Computed values

When triclinic Mo<sub>11</sub>CrIn<sub>3</sub>KS<sub>12</sub> (space group P1) is calculated with r²SCAN+rVV10, the formation enthalpy is -0.7 eV/atom.